DFT results

When Mn17S18 (manganese sulfide) (space group No. 166) is calculated with DFT-r2SCAN, the average volume per atom is 17.2 Å³ per atom.